Computed values

| Formula | Symmetry | Theory | Remark | ΔEf [eV atom⁻¹] |
|---|---|---|---|---|
| VSnS4 | Cmmm | DFT (PBEsol) | - | -0.5 |
| Hf3Zr2CN4 | Immm | vdW-DF-C09 | doubtful: it includes the strain energy of another functional's geometry | -2.1 |
| Ga5AlSb6 | P31m | PET-OMat-S (machine-learned potential) | - | -0.1 |
| CsRbBa2Cl6 | P4/mmm | PET-OMAD-S+D3(BJ) (machine-learned potential) | - | -2.3 |
| GeLiNO | #29 | MACE-MPA-0 (machine-learned potential) | - | -1.3 |
| Re3MoO12 | P4/mmm | DFT (r2SCAN) | - | -1.8 |
| Al2HfO6Sr | #123 | DFT (r2SCAN) | - | -3.3 |
| LuMo6S8 | #148 | LAK | doubtful: it includes the strain energy of another functional's geometry | -1.0 |